{"formula": "orthorhombic intermetallic Sc3Pt2Al", "sg": "No. 71", "case": "(001) plane strained biaxially by -3%, remaining dimensions unchanged", "xc": "MACE-MPA-0 (machine-learned potential)", "remark": "without LO-TO splitting", "highest Γ-point phonon frequency [cm-1]": 387}
{"formula": "triclinic BaSrB2S5", "sg": "No. 1", "xc": "GGA-PBEsol", "hole eff. mass (directional harmonic avg.) [m_0]": 0.994, "polycrystalline shear modulus in the Voigt-Reuss-Hill approximation [GPa]": 8.49, "polycrystalline Young's modulus (Hill) [GPa]": 22.34, "highest phonon frequency at q = 0 for the cell used in the calculation [cm-1]": 919.4, "mixing energy relative to Sr2B2S5 and Ba2B2S5 in the P1 structure [meV/atom]": 15.45, "ν (Hill average)": 0.315}
{"formula": "cubic indium manganese zinc fluoride (In2MnZnF6)", "sg": "No. 225", "xc": "OFR2", "maximum site-projected spin moment [μB]": 4.557}
{"formula": "monoclinic intermetallic NiBi2", "sg": "No. 12", "xc": "PET-OMat-S (machine-learned potential)", "softest optical mode frequency at q = 0 (negative if unstable) [cm-1]": 59.57}
{"formula": "rhombohedral GaSb3Se4Te2", "sg": "No. 160", "case": "(0001) plane strained biaxially by +1.6%, remaining dimensions unchanged", "xc": "HSE", "theoretical VBM–CBM gap [eV]": 0.37}
{"formula": "rhombohedral intermetallic HfZrCr3Mo", "sg": "No. 160", "xc": "GGA-PBEsol", "polycrystalline longitudinal elastic wave velocity v_l [km/s]": 5.509, "aggregate shear-wave velocity V_S [km/s]": 2.620, "Debye temperature from elastic wave velocities [K]": 353.5}
{"formula": "rhombohedral HgAl4Sb4S", "sg": "No. 160", "xc": "GGA-PBEsol", "hole eff. mass (directional harmonic avg.) [m_0]": 0.154}
{"formula": "monoclinic magnesium lead iodide (MgPb2I6)", "sg": "No. 12", "xc": "rVV10", "formation energy per atom [eV per atom]": -1.11}
{"formula": "CaYIr4", "sg": "F-43m", "xc": "PET-OMat-S (machine-learned potential)", "mean atomic volume [Å3/atom]": 18.1}
{"formula": "trigonal ZnHgSeTe", "sg": "No. 156", "case": "(001) plane strained biaxially by +3%, remaining dimensions unchanged", "xc": "PBEsol+D3(BJ)", "theoretical VBM–CBM gap [eV]": 0.00}
{"formula": "BaMgPF", "sg": "P4/nmm", "xc": "LDA", "mean atomic volume [Å3/atom]": 20.9}
{"formula": "Hf3Ru2Cu", "sg": "P4/mmm", "xc": "HSE", "electronic density of states near the Fermi level (within about 0.2 eV) [states/eV per atom]": 0.378}
{"formula": "monoclinic Sb4S4I3Cl", "sg": "No. 8", "xc": "PET-OMat-S+D3(BJ) (machine-learned potential)", "softest optical mode frequency at q = 0 (negative if unstable) [cm-1]": 22.40}
{"formula": "triclinic Cu2InGaTe2Se2", "sg": "No. 1", "xc": "r²SCAN+D4", "formation energy per atom [eV per atom]": -0.43}
{"formula": "monoclinic scandium tantalate", "sg": "No. 15", "case": "(001) in-plane biaxial strain of -1.2%", "xc": "PET-OMat-S+D3(BJ) (machine-learned potential)", "softest optical mode frequency at q = 0 (negative if unstable) [cm-1]": 120.9}
{"formula": "hexagonal intermetallic TaCu5", "sg": "No. 189", "xc": "EAM (force field)", "elastic stiffness coefficient c44 [GPa]": 43.41, "ν (Hill average)": 0.331, "polycrystalline longitudinal elastic wave velocity v_l [km/s]": 4.253, "aggregate shear-wave velocity V_S [km/s]": 2.138, "Debye temperature from elastic wave velocities [K]": 308.7}
{"formula": "tetragonal intermetallic CaTiPt2In", "sg": "No. 119", "xc": "r²SCAN", "D_calc [g/cm³]": 9.491, "nearest-neighbor distance averaged over all atoms [Å]": 2.748, "cell parameter a [Å]": 4.199, "cell length c [Å]": 11.77, "average nearest-neighbor distance at the 4-coordinate In site [Å]": 2.672}
{"formula": "tetragonal strontium scandium silver oxide (Sr2ScAgO4)", "sg": "No. 123", "xc": "MACE-MPA-0+D3(BJ) (machine-learned potential)", "formation energy per atom [eV per atom]": -2.65}
{"formula": "tetragonal silicon disulfide", "sg": "No. 122", "case": "uniaxial ε_[110] = +2.25%, ε_⊥ = 0", "xc": "AM05", "energy difference ΔE with respect to the unstrained lattice [meV/atom]": 1.339, "uniaxial stress σ (positive in tension) [GPa]": 0.838}
{"formula": "rhombohedral potassium copper phosphide (K3Cu3P2)", "sg": "No. 166", "xc": "r²SCAN", "softest optical mode frequency at q = 0 (negative if unstable) [cm-1]": 79.72}
{"formula": "LaCuP", "sg": "P63/mmc", "xc": "SCAN", "formation energy per atom [eV per atom]": -1.12}
{"formula": "Cs2YbCl4", "sg": "I4/mmm", "case": "-0.75% biaxial strain in the (001) plane", "xc": "GGA-PBEsol", "energy difference ΔE with respect to the unstrained lattice [meV/atom]": 0.793, "average in-plane normal stress (+ tensile, − compressive) [GPa]": -0.434}
{"formula": "Ni6AlAs", "sg": "P4/mmm", "xc": "N12", "mean atomic volume [Å3/atom]": 10.9}
{"formula": "ScWV4", "sg": "F-43m", "xc": "WC", "mean atomic volume [Å3/atom]": 14.8}